{"compound": "BaYCuSe3", "space_group": "Cmcm", "system": "-2% biaxial strain parallel to (001)", "method": "DFT-PBEsol", "remark": "doubtful", "static dielectric constant": 15.7}
{"compound": "SrBi2O4", "space_group": "C2/m", "method": "DFT-PBEsol", "static dielectric constant": 27.0}
{"compound": "MgHfIrAl", "space_group": "F-43m", "method": "DFT-r2SCAN", "static dielectric constant": 33.3}
{"compound": "NaSnAs", "space_group": "R3m", "method": "DFT-PBEsol", "remark": "doubtful", "static dielectric constant": 17.1}
{"compound": "Ba6S5Te", "space_group": "C2/m", "system": "+6.75% shear strain between [001] and [010]", "method": "DFT-PBEsol", "static dielectric constant": 17.2}
{"compound": "La4Se3S3", "space_group": "Pmc2_1", "method": "DFT-PBEsol", "remark": "doubtful", "static dielectric constant": 20.4}
{"compound": "cubic MgO2", "system": "-0.5% biaxial strain parallel to (001)", "method": "DFT-r2SCAN", "static dielectric constant": 6.2}
{"compound": "LuZnPO", "space_group": "R-3m", "system": "-0.8% axial strain in the [1-100] direction", "method": "DFT-PBEsol", "remark": "doubtful", "static dielectric constant": 18.7}
{"compound": "CaBiSbTiO6", "space_group": "R3", "method": "DFT-PBEsol", "remark": "doubtful: two programs disagree under PBEsol", "static dielectric constant": 44.2}
{"compound": "Cs2Ga2BrCl5", "space_group": "P1", "method": "DFT-PBEsol", "static dielectric constant": 6.1}
{"compound": "Zn5Se2Te3", "space_group": "R3m", "method": "DFT-PBEsol", "remark": "doubtful", "static dielectric constant": 11.5}
{"compound": "LiN3", "space_group": "R-3m", "method": "DFT-PBEsol", "static dielectric constant": 9.0}
{"compound": "KAuC2", "space_group": "P4_2/mmc", "method": "DFT-r2SCAN", "static dielectric constant": 8.5}
{"compound": "hexagonal Ga2S3", "space_group": "P61", "system": "+2% biaxial strain in the (11-20) plane", "method": "DFT-PBEsol", "static dielectric constant": 10.4, "measured": "unstrained Ga2S3 (γ, F-43m): static permittivity = 7.5 (298 K, infrared reflectivity)"}
{"compound": "ZrSi5C6", "space_group": "R3", "method": "DFT-r2SCAN", "static dielectric constant": 14.4}
{"compound": "CsYIn2Cl6", "space_group": "R3", "method": "DFT-PBEsol", "static dielectric constant": 11.8}